Simulation summary

Compound  Space group  Functional  Result
intermetallic La₆RuIn₂  P-62m  r²SCAN  states at the Fermi level per eV per atom of its element (La 5d) 1.14; states at the Fermi level per eV per atom of its element (La 4f) 0.12; states at the Fermi level per eV per atom of its element (Ru 4d) 0.46; states at the Fermi level per eV per atom of its element (In 5s) 0.038; states at the Fermi level per eV per atom of its element (In 5p) 0.60
intermetallic CrIrAl₅  P4/mmm  r²SCAN  states at the Fermi level per eV per atom of its element (Cr 3d) 0.80; states at the Fermi level per eV per atom of its element (Ir 5d) 0.41; states at the Fermi level per eV per atom of its element (Al 3p) 0.20
Sr2Rh4PdSn3  P-4m2  r²SCAN  states at the Fermi level per eV per atom of its element (Sr 4d) 0.26; states at the Fermi level per eV per atom of its element (Rh 4d) 0.41; states at the Fermi level per eV per atom of its element (Pd 4d) 0.47; states at the Fermi level per eV per atom of its element (Sn 5s) 0.041; states at the Fermi level per eV per atom of its element (Sn 5p) 0.30
intermetallic Ag₈Au₃  C2/m  r²SCAN  states at the Fermi level per eV per atom of its element (Ag 4d) 0.042; states at the Fermi level per eV per atom of its element (Au 5d) 0.064
intermetallic LaYSn  I4/mmm  r²SCAN  states at the Fermi level per eV per atom of its element (La 5d) 0.56; states at the Fermi level per eV per atom of its element (La 4f) 0.052; states at the Fermi level per eV per atom of its element (Y 4d) 0.78; states at the Fermi level per eV per atom of its element (Sn 5s) 0.005; states at the Fermi level per eV per atom of its element (Sn 5p) 0.12
Co3N  P6322  r²SCAN  states at the Fermi level per eV per atom of its element (Co 3d) 0.51; states at the Fermi level per eV per atom of its element (N 2p) 0.095
CuCoCr₄S₈ (copper cobalt chromium sulfide)  F-43m  r²SCAN  states at the Fermi level per eV per atom of its element (Cu 3d) 0.72; states at the Fermi level per eV per atom of its element (Co 3d) 1.23; states at the Fermi level per eV per atom of its element (Cr 3d) 0.36; states at the Fermi level per eV per atom of its element (S 3p) 0.43
intermetallic ScTi₅In₆  Immm  r²SCAN  states at the Fermi level per eV per atom of its element (Sc 3d) 0.31; states at the Fermi level per eV per atom of its element (Ti 3d) 0.74; states at the Fermi level per eV per atom of its element (In 5s) 0.008; states at the Fermi level per eV per atom of its element (In 5p) 0.090
intermetallic ScZr₂Rh₃  P4/mmm  r²SCAN  states at the Fermi level per eV per atom of its element (Sc 3d) 0.42; states at the Fermi level per eV per atom of its element (Zr 4d) 0.91; states at the Fermi level per eV per atom of its element (Rh 4d) 0.64
MgSnTe₂ (magnesium tin telluride)  R-3m  r2SCAN+rVV10  states at the Fermi level per eV per atom of its element (Sn 5s) 0.008; states at the Fermi level per eV per atom of its element (Sn 5p) 0.033; states at the Fermi level per eV per atom of its element (Te 5s) 0.002; states at the Fermi level per eV per atom of its element (Te 5p) 0.011
Pd₃Ga₂S₂ (palladium gallium sulfide)  R-3m  r²SCAN  states at the Fermi level per eV per atom of its element (Pd 4d) 0.30; states at the Fermi level per eV per atom of its element (Ga 4s) 0.14; states at the Fermi level per eV per atom of its element (Ga 4p) 0.15; states at the Fermi level per eV per atom of its element (S 3p) 0.34
intermetallic MgAl₃  Pm-3m  r²SCAN  states at the Fermi level per eV per atom of its element (Al 3p) 0.29
Cs₃Tl₂NpSe₆ (cesium thallium neptunium selenide)  C2/m  r2SCAN+rVV10  states at the Fermi level per eV per atom of its element (Tl 6s) 0.78; states at the Fermi level per eV per atom of its element (Tl 6p) 0.019; states at the Fermi level per eV per atom of its element (Np 6d) 0.65; states at the Fermi level per eV per atom of its element (Np 5f) 0.51; states at the Fermi level per eV per atom of its element (Se 4p) 0.35
LaYPt2Ga2  P-3m1  r²SCAN  states at the Fermi level per eV per atom of its element (La 5d) 0.77; states at the Fermi level per eV per atom of its element (La 4f) 0.13; states at the Fermi level per eV per atom of its element (Y 4d) 0.68; states at the Fermi level per eV per atom of its element (Pt 5d) 0.25; states at the Fermi level per eV per atom of its element (Ga 4s) 0.024; states at the Fermi level per eV per atom of its element (Ga 4p) 0.82
intermetallic Sr₂PtCu₃  Pmm2  r²SCAN  states at the Fermi level per eV per atom of its element (Sr 4d) 0.36; states at the Fermi level per eV per atom of its element (Pt 5d) 0.23; states at the Fermi level per eV per atom of its element (Cu 3d) 0.096
Ca₂NiB₁₀ (calcium nickel boride)  Pbam  r²SCAN  states at the Fermi level per eV per atom of its element (Ca 3d) 0.049; states at the Fermi level per eV per atom of its element (Ni 3d) 0.14; states at the Fermi level per eV per atom of its element (B 2p) 0.056